{"compound": "monoclinic Ag₂Zn₂TeO₆", "space_group": "C2/m, monoclinic", "method": "EV93", "optical absorption threshold at 10 per micron [eV]": 3.647, "reflectivity at 589 nm [%]": 13.42, "n at 589 nm": 2.156, "extinction coefficient k at 589 nm": 0.024, "n at 193 nm": 1.762, "extinction coefficient k at 193 nm": 0.916}
{"compound": "orthorhombic HgZn₃O₄", "space_group": "Pmn2₁, orthorhombic", "method": "HSE06", "calculated energy gap between occupied and unoccupied states [eV]": 1.239}
{"compound": "tetragonal Zr₂NbRh", "space_group": "P4/mmm, tetragonal", "method": "r²SCAN", "E_form [eV atom⁻¹]": -0.41}
{"compound": "SrPdF6", "space_group": "R-3", "method": "HSE06", "calculated maximum bandgap in the neighbourhood of the Fermi energy [eV]": 4.697, "calculated energy gap between occupied and unoccupied states [eV]": 4.697}